Simulation summary

compound & space group & method & remark & theoretical density [g/cc] \\
\hline
LaY₃(BO₃)₄ & R32 & r2SCAN & - & 4.19 \\
Sr₂CuAu₃Ga₄ & P-4m2 & r2SCAN & - & 8.85 \\
BaZn4 & I4/mmm & r2SCAN & elastically unstable & 6.02 \\
Cr₂FeN & Cmcm & r2SCAN & - & 6.68 \\
C9H6O4Zn & P21/c & r2SCAN+rVV10 & - & 2.07 \\
Ca₂Pt₄ZnSn₃ & P-4m2 & r2SCAN & elastically unstable & 10 \\
Rb₂KNiF₆ & I4/mmm & r2SCAN+U & - & 3.83 \\
Co2FeV3(PO4)6 & P1 & r2SCAN+U & - & 3.47 \\